Calculated properties

compound; case; method; remark; result
an isolated pair of neutral Re and Tl atoms; lowest electronic state found, head-on collision, by centre-of-mass energy; scalar-relativistic LDA; "not checked against measurements; lacks spin-orbit coupling, which matters here"; "r_min(E = 1 eV) 2.098 Å; r_min(E = 3 eV) 1.989 Å; r_min(E = 10 eV) 1.792 Å; r_min(E = 30 eV) 1.563 Å; r_min(E = 100 eV) 1.278 Å"
isolated neutral Al–Ru diatomic system; lowest state identified, atoms colliding head-on, vs. initial relative kinetic energy; scalar-relativistic CCSD(T); "not checked against measurements; less sure, as one determinant describes the pair poorly"; r_min(E = 300 eV) 0.749 Å